Computed values

compound & space group & theory & result \\
\hline
LaBiIn2Te4 & P2/m & r2SCAN+rVV10 & centroid of the phonon DOS 74 cm^-1; Debye temperature θ$_D$ from the average phonon frequency 142 K; maximum phonon gap width Δω$_{max}$ 0 cm^-1; E$_{ZPE}$ 13.8 meV/atom; isochoric specific heat capacity (298 K) 0.181 J g⁻¹ K⁻¹ \\
BaSrGaGeN & P21/m & r2SCAN+rVV10 & average vibrational frequency of the barium atoms 94 cm^-1; average vibrational frequency of the strontium atoms 110 cm^-1; average vibrational frequency of the gallium atoms 176 cm^-1; average vibrational frequency of the germanium atoms 138 cm^-1; average vibrational frequency of the nitrogen atoms 355 cm^-1 \\